{"compound": "aluminium arsenide (AlAs)", "system": "tin substituting for arsenic (Sn_{As})", "method": "HSE06", "distance from the Sn atom to its nearest neighbour, Al (charge +1) [Å]": 2.58, "displacement of the Sn atom from the lattice site (charge +1) [Å]": 0.18, "distance from the Sn atom to its nearest neighbour, Al (charge 0) [Å]": 2.56, "displacement of the Sn atom from the lattice site (charge 0) [Å]": 0.08}
{"compound": "cubic AlIn3As4", "space_group": "P-43m", "system": "tin substituting for arsenic (Sn_{As}), ordered phase of the alloy", "method": "r2SCAN+rVV10", "remark": "this charge state isn't settled", "distance from the Sn atom to its nearest neighbour, Al (charge +1) [Å]": 2.62, "displacement of the Sn atom from the lattice site (charge +1) [Å]": 0.13}
{"compound": "CuAu-I AlGaAs2", "system": "tin substituting for arsenic (Sn_{As}), ordered phase of the alloy", "method": "DD-RSH-CAM", "remark": "this charge state isn't settled", "distance from the Sn atom to its nearest neighbour, Al (charge +1) [Å]": 2.58, "displacement of the Sn atom from the lattice site (charge +1) [Å]": 0.15}